| Formula | Space group | Case | Theory | Effective mass of electrons [m0] |
|---|---|---|---|---|
| ilmenite-type ZnGeO3 | R-3 | +1.5% shear strain between [0001] and [1-100] | AK13 | 0.30 |